Q: What does HSE06 give for the complex formed by H at an interstitial site and Na incorporated on the Mg sublattice (H$_{i}$–Na$_{Mg}$) in magnesium oxide (MgO) in No. 225 (charge -1, spin 1/2, about C3v symmetry, nucleus: Mg with 6 O at 2.05 to 2.11 Å, 3.55 Å from the atom with the most spin, mean of 3 alike) (remark: this charge is never the stable one)?
A: The quadrupole coupling eQVzz/h of ²⁵Mg is -2.66 MHz, the field-gradient asymmetry η is 0.13 and the net spin on the atom (in its Voronoi cell) is 0.002 electrons.